First-principles data

[HSE06] Si0.79Sc0.21O1.197N0.465 glass (remark: a learned potential made the glass): calculated band gap including tail states = 4.315 eV
[HSE06] 71.8SiO2-19.2La2O3-9Al2O3 glass (mol%) (remark: a learned potential made the glass): calculated band gap including tail states = 5.706 eV
[HSE06] 95.8SiO2-4.2Al2O3 glass (mol%) (remark: a learned potential made the glass): calculated band gap including tail states = 6.463 eV
[HSE06] Si0.78Al0.22O1.005N0.59 glass (remark: a learned potential made the glass): calculated band gap including tail states = 4.815 eV
[HSE06] Si0.57Sc0.24La0.19O1.148N0.425 glass (remark: a learned potential made the glass): calculated band gap including tail states = 4.532 eV
[HSE06] Si0.63Al0.37O1.167N0.432 glass (remark: a learned potential made the glass): calculated band gap including tail states = 4.727 eV
[HSE06] amorphous Si82Y18 oxynitride with 15% N (remark: a learned potential made the glass): calculated band gap including tail states = 4.921 eV
[HSE06] Si0.44Y0.31Sc0.25O1.23N0.327 glass (remark: a learned potential made the glass): calculated band gap including tail states = 4.511 eV
[HSE06] 68SiO2-32MgO glass (mol%) (remark: a learned potential made the glass): calculated band gap including tail states = 5.501 eV
[HSE06] 64.2SiO2-11.7Al2O3-11.7Sc2O3-12.3TiO2 glass (mol%) (remark: a learned potential made the glass): calculated band gap including tail states = 4.758 eV
[HSE06] 63.9SiO2-20.4Al2O3-15.6La2O3 glass (mol%) (remark: a learned potential made the glass): calculated band gap including tail states = 5.646 eV
[HSE06] 38.1La2O3-50.7SiO2-6.7Al2O3-4.5Sc2O3 glass (mol%) (remark: a learned potential made the glass): calculated band gap including tail states = 5.535 eV
[HSE06] amorphous Si76Al24 oxynitride with 32% N (remark: a learned potential made the glass): calculated band gap including tail states = 4.915 eV
[r2SCAN] 83SiO2-17Al2O3 glass (mol%) (remark: a learned potential made the glass): calculated band gap including tail states = 4.833 eV
[r2SCAN] 68.1SiO2-25.5MgO-6.4Al2O3 glass (mol%) (remark: a learned potential made the glass): calculated band gap including tail states = 4.460 eV
[HSE06] Si0.58Y0.29Ta0.13O1.594N0.217 glass (remark: a learned potential made the glass): calculated band gap including tail states = 4.685 eV